Calculated properties

| formula | space group | functional | result | observed |
|---|---|---|---|---|
| B6AsP5 | #156 | DFT-r2SCAN | mass density 3.40 g cm⁻³; energy relative to competing phases 30 meV atom⁻¹; cohesive energy of the solid 5.14 eV/atom | - |
| AgNbO2F2 | #65 | DFT-r2SCAN | mass density 5.23 g cm⁻³; energy relative to competing phases 38 meV atom⁻¹; cohesive energy of the solid 5.21 eV/atom | - |
| HfTaV2Re2 | #44 | DFT-r2SCAN | mass density 14.39 g cm⁻³; energy relative to competing phases 31 meV atom⁻¹; cohesive energy of the solid 6.86 eV/atom; density of states at the Fermi level 0.53 per eV per atom | - |
| Na6Zn3Si3Se8S4 | I-42m | r²SCAN+rVV10 | mass density 3.83 g cm⁻³; energy relative to competing phases 40 meV atom⁻¹; cohesive energy of the solid 3.49 eV/atom | - |
| In2Hf2Ta2N3 | #164 | DFT-r2SCAN | mass density 12.55 g cm⁻³; energy relative to competing phases 134 meV atom⁻¹; cohesive energy of the solid 6.37 eV/atom; density of states at the Fermi level 0.28 per eV per atom | - |
| Zn4O3S | I-42m | DFT-r2SCAN | mass density 5.27 g cm⁻³; energy relative to competing phases 67 meV atom⁻¹; cohesive energy of the solid 3.55 eV/atom | - |
| Ni3Pt2Ga10 | I4/mmm | DFT-r2SCAN | mass density 8.82 g cm⁻³; energy relative to competing phases 22 meV atom⁻¹; cohesive energy of the solid 4.03 eV/atom; density of states at the Fermi level 0.35 per eV per atom | - |
| W5TcAs12 | #2 | DFT-r2SCAN | mass density 10.43 g cm⁻³; energy relative to competing phases 37 meV atom⁻¹; cohesive energy of the solid 4.56 eV/atom; density of states at the Fermi level 0.34 per eV per atom | - |
| wurtzite BeSe | #186 | r²SCAN+rVV10 | mass density 4.25 g cm⁻³; energy relative to competing phases 8 meV atom⁻¹; cohesive energy of the solid 4.23 eV/atom | BeSe (F-43m): cohesive energy = 725 kJ/mol (heats of formation); BeSe (sphalerite, F-43m): density = 4.315 g/cm³ |
| CaMg4ZnN4 | #194 | DFT-r2SCAN | mass density 3.21 g cm⁻³; cohesive energy of the solid 3.77 eV/atom | - |
| OsC2O2I2 | #61 | r²SCAN+rVV10 | mass density 4.98 g cm⁻³; cohesive energy of the solid 5.21 eV/atom | - |
| Sc2SnS4 | #12 | r²SCAN+rVV10 | mass density 3.48 g cm⁻³; energy relative to competing phases 46 meV atom⁻¹; cohesive energy of the solid 5.14 eV/atom | - |